Computed values

1. monoclinic Sn<sub>3</sub>MnV<sub>2</sub>Si<sub>3</sub> (space group C2): GGA-PBEsol average distance between Si and its 10 nearest neighbours 2.750 Å, average distance between Sn and its 10 nearest neighbours 2.761 Å
2. orthorhombic Al<sub>3</sub>Pt<sub>2</sub>Ni<sub>2</sub>Si<sub>5</sub> (space group Fmm2): r²SCAN average distance between Si and its 10 nearest neighbours 2.656 Å